Calculated properties

Formula	Case	Theory	Remark	hop length d over the migration barrier [Å]	max. net displacement of a matrix atom in the diffusion jump [Å]	Diffusion barrier of that individual hop from its less stable site, with coarser settings [eV]	Activation energy for that single hop out of the deeper well (coarser computational settings) [eV]
amorphous ZrO2	one He atom, at one cell's bottleneck, in a ring of 4 Zr and 4 O atoms, centred 0.52 Å from the nearest atom of the undisturbed glass, closest contact He to O 2.23 Å	r2SCAN+rVV10	a learned potential made the glass; bonds of the glass change	4.2	0.2	0.59	1.59
carbon-doped oxide (SiCOH) with two CH3 for every three Si (amorphous Si27C18O45H54 model)	one H2 molecule, at the migration bottleneck of one glass model, centred 1.9 Å from the nearest atom before gas insertion, tightest contact 2.34 Å from guest H to host H	r2SCAN+rVV10	the glass is a bond-switching model	4.3	0.2	0.07	0.13
densified vitreous SiO2	one Ne atom, diffusion bottleneck of a single cell, in an Si10O10 ring, centered 1.84 Å from the closest atom of the guest-free glass, closest contact d(Ne–O) = 2.28 Å	r2SCAN+rVV10	the glass is a bond-switching model	4.9	0.3	0.40	0.82
OSG (SiCOH) with a Si-CH2-Si to Si-O-Si ratio of 1:3 (Si32C16O48H32 cell)	one NO molecule, bottleneck site of one cell, centred 1.62 Å from the nearest atom of the original gas-free glass, encircled by 10 Si, 3 C and 7 O ring atoms, nearest contact oxygen to hydrogen at 2.10 Å	r2SCAN+rVV10	the glass is a bond-switching model; the search can miss sites where the gas takes an electron or reacts	6.7	0.2	0.61	0.90
amorphous sp² network of BN	one Ar atom, at the limiting aperture of a single model cell, centered 2.09 Å from the closest atom of the undeformed glass, with a nearest contact of 2.32 Å from diffusant Ar to network B	r2SCAN+rVV10	the glass is a bond-switching model; bonds of the glass change; counted from a lower form of the glass; one of the path's saddles is unconfirmed, so the barrier may be too low	0.7	1.1	0.46	0.93
amorphous Si4O5N2	one CO2 molecule, at one cell's bottleneck, in a ring of 7 Si, 3 N and 4 O atoms, centred 2.2 Å from the nearest atom of the undisturbed glass, closest contact O to O 2.42 Å	r2SCAN+rVV10	a learned potential made the glass; for the intact gas, which may also react with the glass	7.3	0.2	1.81	2.96
organosilicate glass (SiCOH) with one methyl group to each Si (modelled as Si22C22O33H66)	one HCl molecule, at one cell's bottleneck, centred 1.66 Å from the nearest atom of the undisturbed glass, closest contact H to H 1.85 Å	r2SCAN+rVV10	the glass is a bond-switching model; a lower path may be missing	2.3	1.3	0.03	0.20
amorphous silicon oxycarbide with 9% C and no H (modelled as Si42C10O64)	one triplet O2 molecule, at one cell's bottleneck, in a ring of 9 Si and 9 O atoms, centred 2.45 Å from the nearest atom of the undisturbed glass, closest contact O to O 2.53 Å	r2SCAN+rVV10	the glass is a bond-switching model; the search can miss sites where the gas takes an electron or reacts	5.3	0.0	0.31	0.39
fluorinated silicate glass (SiOF) containing 7 at.% F (Si36F8O68 cell)	one Xe atom, bottleneck site of one supercell, within a ring formed by 11 Si and 11 O atoms, centred 1.55 Å from the closest atom of the undistorted network, shortest contact Xe···F = 2.80 Å	r2SCAN+rVV10	the glass is a bond-switching model	2.6	1.7	0.31	0.53
BPSG with an atomic ratio B:P:Si = 3:2:14 (modeled as Si28B6P4O75)	one He atom, at one cell's bottleneck, in a ring of 5 Si, 3 B, 1 P and 9 O atoms, centred 1.91 Å from the nearest atom of the undisturbed glass, closest contact He to B 2.22 Å	r2SCAN+rVV10	the glass is a bond-switching model	7.0	0.0	0.35	0.39
hydrogenated amorphous silicon-carbon alloy (a-SiC:H) with 42 at.% H (model composition Si40C44H60)	one H2 molecule, bottleneck of the migration path in one cell (ring of 11 Si, 11 C), centred 1.59 Å from the nearest unperturbed host atom, with a shortest contact of 1.66 Å between H and H	r2SCAN+rVV10	the glass is a bond-switching model	3.0	0.4	0.09	0.59
amorphous hydrogenated carbon (a-C:H) containing 36 at.% hydrogen (C96H54 model)	one H2 molecule, at the migration bottleneck of one glass model, centred 1.69 Å from the nearest atom before gas insertion, tightest contact 1.77 Å from guest H to host H	r2SCAN+rVV10	the glass is a bond-switching model	3.4	0.5	0.18	0.64
a-SiN:H with 20 at.% H (Si44N62H26 model)	one H2O molecule, bottleneck of the migration path in one cell (ring of 9 Si, 9 N), centred 1.7 Å from the nearest unperturbed host atom, with a shortest contact of 1.36 Å between H and H	r2SCAN+rVV10	the glass is a bond-switching model; for the intact gas, which may also react with the glass	4.4	0.4	0.57	0.94
phosphosilicate glass with one P to eight Si (modelled as Si32P4O74)	one NO molecule, at one cell's bottleneck, in a ring of 9 Si, 1 P and 10 O atoms, centred 1.48 Å from the nearest atom of the undisturbed glass, closest contact N to O 2.53 Å	r2SCAN+rVV10	the glass is a bond-switching model; the search can miss sites where the gas takes an electron or reacts	2.4	0.5	0.01	0.22
hydrogenated amorphous silicon (a-Si:H) containing 10% hydrogen (H12Si108 supercell)	one H2 molecule, at the limiting aperture of a single model cell, centered 2.23 Å from the closest atom of the undeformed glass, with a nearest contact of 2.25 Å from diffusant H to network Si	r2SCAN+rVV10	a learned potential made the glass; for the intact gas, which may also react with the glass; the gas only turns or shifts at the saddle; the barrier is only a lower bound for its path	0.0	0.0	0.49	0.49
glassy SiO_x at x = 1.5 (Si44O66 structural model)	one H2 molecule, diffusion bottleneck of a single cell, in an Si10O9 ring, centered 2.51 Å from the closest atom of the guest-free glass, closest contact d(H–O) = 2.22 Å	r2SCAN+rVV10	the glass is a bond-switching model	5.1	0.0	0.11	0.14
a-Si2N2O	one Kr atom, bottleneck of one supercell, Si6N5O1 ring, centered 1.81 Å from the nearest atom of the pristine host, shortest guest–host distance 2.46 Å for Kr···N	r2SCAN+rVV10	a learned potential made the glass	5.4	0.7	1.42	4.57
hydrogenated amorphous SiCN with 21 atomic percent hydrogen (simulated as Si46N32C26H28)	one Kr atom, bottleneck in one cell, ring of 6 Si + 3 C + 3 N, center 1.18 Å from the closest atom of the pristine glass, closest contact d(Kr–H) = 2.02 Å	r2SCAN+rVV10	the glass is a bond-switching model	3.9	2.7	1.95	2.94
a-TiO2	one H2O molecule, diffusion bottleneck of a single cell, in an Ti5O5 ring, centered 1.4 Å from the closest atom of the guest-free glass, closest contact d(H–O) = 1.41 Å	r2SCAN+rVV10	a learned potential made the glass; bonds of the glass change; for the intact gas, which may also react with the glass	2.5	1.0	0.14	1.03
amorphous SiOCN with 11% H (modelled as Si40O40N18C10H14)	one N2 molecule, at one cell's bottleneck, in a ring of 9 Si, 2 C, 4 N and 3 O atoms, centred 1.93 Å from the nearest atom of the undisturbed glass, closest contact N to H 2.42 Å	r2SCAN+rVV10	the glass is a bond-switching model; for the intact gas, which may also react with the glass	8.8	0.2	1.12	1.42
hydrogenated amorphous SiCN with 39 atomic percent hydrogen (simulated as Si36N22C28H54)	one He atom, at the limiting aperture of a single model cell, centered 2.11 Å from the closest atom of the undeformed glass, with a nearest contact of 2.24 Å from diffusant He to network H	r2SCAN+rVV10	the glass is a bond-switching model	6.8	0.0	0.07	0.08
amorphous SiO2 with one OH group per six Si atoms (Si36O75H6 model)	one CO molecule, at the bottleneck of one simulation cell, in a ring of 7 Si and 7 O, centered 2.08 Å from the nearest atom of the unperturbed glass, shortest O–O contact 2.45 Å	r2SCAN+rVV10	the glass is a bond-switching model	4.9	1.4	0.25	1.15